{"compound": "ScGe2SbTe5", "space_group": "P3m1", "system": "+3% biaxial (0001) strain at constant perpendicular cell length", "method": "rev-vdW-DF2", "strain energy [meV atom⁻¹]": 15.79, "mean biaxial stress (tension positive) [GPa]": 2.670}
{"compound": "W3AlC2", "space_group": "P63/mmc", "system": "+1.5% biaxial strain in the (0001) plane", "method": "MACE-MPA-0 (machine-learned potential)", "strain energy [meV atom⁻¹]": 6.202, "mean biaxial stress (tension positive) [GPa]": 5.288}
{"compound": "germanium(II) sulfide (GeS)", "space_group": "R3m", "system": "+1% [0001] uniaxial strain", "method": "MACE-MPA-0 (machine-learned potential)", "strain energy [meV atom⁻¹]": 0.134, "tension-positive uniaxial stress [GPa]": 0.199}
{"compound": "elemental selenium (Se)", "space_group": "P3_121", "system": "biaxial ε_∥ = -1.5%, (0001) plane", "method": "revPBE+D3(BJ)", "strain energy [meV atom⁻¹]": 1.351, "mean biaxial stress (tension positive) [GPa]": -0.698}
{"compound": "InAlZnO4", "space_group": "R3m", "system": "biaxial ε_∥ = -1%, (0001) plane", "method": "SevenNet-0 (machine-learned potential)", "strain energy [meV atom⁻¹]": 1.887, "mean biaxial stress (tension positive) [GPa]": -2.627}
{"compound": "FeCo2Ni", "space_group": "P4/mmm", "system": "+2% uniaxial deformation along [100], cell otherwise fixed", "method": "MEAM (force field)", "strain energy [meV atom⁻¹]": 4.040, "tension-positive uniaxial stress [GPa]": 5.665}
{"compound": "Ga2AsSb", "space_group": "P3m1", "system": "+3% biaxial strain in the (0001) plane, other dimensions held", "method": "PBE+D3(BJ)", "strain energy [meV atom⁻¹]": 18.55, "mean biaxial stress (tension positive) [GPa]": 3.699}
{"compound": "SrTaNb2C6", "space_group": "Cm", "system": "-3.6% biaxial (010) strain at constant perpendicular cell length", "method": "PET-MAD-S 1.6 (machine-learned potential)", "strain energy [meV atom⁻¹]": 41.40, "mean biaxial stress (tension positive) [GPa]": -15.96}
{"compound": "ordered Si0.5Ge0.25Sn0.25", "space_group": "P3m1", "system": "-4.5% biaxial (0001) strain at constant perpendicular cell length", "method": "GFN1-xTB (tight binding)", "strain energy [meV atom⁻¹]": 49.26, "mean biaxial stress (tension positive) [GPa]": -7.871}
{"compound": "Ti6CN5", "space_group": "C2/m", "system": "biaxial ε_∥ = -3%, (001) plane", "method": "PET-OMat-S (machine-learned potential)", "strain energy [meV atom⁻¹]": 32.66, "mean biaxial stress (tension positive) [GPa]": -18.81}
{"compound": "L21 AuCuZn2", "system": "-1% [111] uniaxial strain", "method": "GGA-PBE", "remark": "doubtful", "strain energy [meV atom⁻¹]": 0.438, "tension-positive uniaxial stress [GPa]": -1.146}
{"compound": "HfZrSn2Se8", "system": "sheet, -1.5% biaxial strain in its plane", "method": "GGA-PBEsol", "strain energy [meV atom⁻¹]": 5.194, "average in-plane stress σ_2D (+ tensile, − compressive) [N/m]": -1.218}
{"compound": "KSrCO3F", "space_group": "P-6m2", "system": "-0.75% [0001] uniaxial strain", "method": "PET-MAD-S 1.6+D3(BJ) (machine-learned potential)", "strain energy [meV atom⁻¹]": 0.309, "tension-positive uniaxial stress [GPa]": -0.849}
{"compound": "marcasite-type OsP2", "space_group": "Pnnm", "system": "-2% uniaxial strain along [100]", "method": "LDA", "strain energy [meV atom⁻¹]": 6.609, "tension-positive uniaxial stress [GPa]": -7.205}
{"compound": "Ta2Nb3C2N3", "space_group": "Amm2", "system": "+2% biaxial strain in the (001) plane", "method": "PET-MAD-S 1.6 (machine-learned potential)", "strain energy [meV atom⁻¹]": 17.35, "mean biaxial stress (tension positive) [GPa]": 12.12}
{"compound": "ordered Mg0.25Zn0.75O", "space_group": "I-42m", "system": "biaxial ε_∥ = -1.5%, (100) plane", "method": "PET-OMat-S (machine-learned potential)", "strain energy [meV atom⁻¹]": 1.892, "mean biaxial stress (tension positive) [GPa]": -1.685}
{"compound": "ordered In0.5Al0.5N", "space_group": "P3m1", "system": "biaxial ε_∥ = +1%, (0001) plane", "method": "MACE-MPA-0 (machine-learned potential)", "strain energy [meV atom⁻¹]": 2.295, "mean biaxial stress (tension positive) [GPa]": 2.715}
{"compound": "Ti3Ni3Al2", "space_group": "Pm", "system": "-1% [001] uniaxial strain", "method": "MEAM (force field)", "strain energy [meV atom⁻¹]": 0.836, "tension-positive uniaxial stress [GPa]": -1.976}
{"compound": "PtNiSi2", "space_group": "Pmc2_1", "system": "biaxial ε_∥ = -2.25%, (001) plane", "method": "RPBE", "remark": "doubtful: it includes the strain energy of another functional's geometry", "strain energy [meV atom⁻¹]": 18.41}
{"compound": "PbTiN2", "space_group": "P4/nmm", "system": "-3.6% biaxial (100) strain at constant perpendicular cell length", "method": "r²SCAN", "strain energy [meV atom⁻¹]": 39.11, "mean biaxial stress (tension positive) [GPa]": -12.71}
{"compound": "NbMoN2", "space_group": "P-3m1", "system": "-2% [0001] uniaxial strain", "method": "GGA-PBE", "remark": "doubtful", "strain energy [meV atom⁻¹]": 9.362}
{"compound": "CaHgOS", "space_group": "P6_3mc", "system": "+1.6% biaxial (0001) strain at constant perpendicular cell length", "method": "GGA-PBEsol", "strain energy [meV atom⁻¹]": 4.756, "mean biaxial stress (tension positive) [GPa]": 2.370}
{"compound": "yttrium orthotantalate (YTaO4)", "space_group": "P2_1", "system": "+2% biaxial (001) strain at constant perpendicular cell length", "method": "GGA-PBEsol", "remark": "doubtful", "strain energy [meV atom⁻¹]": 12.67}
{"compound": "In3P2As", "space_group": "C222", "system": "+1% [010] uniaxial strain", "method": "GFN1-xTB (tight binding)", "strain energy [meV atom⁻¹]": 0.330, "tension-positive uniaxial stress [GPa]": 0.403}